## amorphous InGaZnO4 generated with a cooling rate of 3 K/ps, Zn atom (bonded to 5 O at 2.02 to 2.10 Å), pristine, quenched model 3
HSE06 on r2SCAN geometries results
remark: such values missed their lab check; a learned potential made the glass
QCC C_Q for Zn-67: 14.3 MHz